Simulation summary

Within r2SCAN meta-GGA, AgF₂OTl (Cmcm, orthorhombic) is found to have a density of 8.52 g/cm³ and a cohesive energy of 3.17 eV/atom.
AlPtSr (Pnma, orthorhombic) was studied in r2SCAN meta-GGA, where its density equals 7.53 g/cm³, its cohesive energy equals 4.58 eV/atom and its states at Fermi level equals 0.48 per eV per atom.
Within LAK, magnesium tetraphosphide (P2₁/c, monoclinic) is found to have a density of 2.46 g/cm³ and an energy above competing phases of -90 meV/atom. In experiments on it, the density is 2.56 g/cm³ (CdP4 type, powder, directly measured density).
BiCuS₂ (Pnma, orthorhombic) was studied in r2SCAN+D4, where its density equals 6.46 g/cm³ and its energy above competing phases equals -4 meV/atom. Measurements on it find a density of 6.38 g/cm³ (emplectite, 298 K, specific gravity).
Within r2SCAN meta-GGA, KPF6 (R-3) is found to have a density of 2.95 g/cm³, an energy above competing phases of -194 meV/atom and a cohesive energy of 4.21 eV/atom. In experiments on KPF6 (phase not stated), the density is 2.55 g/cm³ (298 K).
As₄Fe₅Mn₃ (P4mm, tetragonal) was studied in r2SCAN meta-GGA, where its density equals 7.13 g/cm³, its energy above competing phases equals 23 meV/atom, its cohesive energy equals 3.93 eV/atom and its states at Fermi level equals 0.41 per eV per atom.
Within r2SCAN+U, potassium manganese trichloride (Pnma, orthorhombic) is found to have a density of 2.67 g/cm³ and an energy above competing phases of -12 meV/atom. In the lab, KMnCl3 (tetragonal perovskite) shows a density of 2.67 g/cm³ (flotation in toluene).
Al₃Hf₂NbV₃ (R3̄m, rhombohedral) was studied in r2SCAN meta-GGA, where its density equals 7.73 g/cm³, its cohesive energy equals 5.16 eV/atom and its states at Fermi level equals 1.06 per eV per atom.